{"formula": "H at the Σ3 (112)[1-10] symmetric tilt grain boundary in fcc Rh", "case": "most stable interstitial site, one solute atom per 0.71 nm²", "xc": "r2SCAN", "remark": "this method missed its lab check", "solute segregation energy, referenced to an interstitial site in bulk Rh (negative values favour segregation) [eV]": -0.29}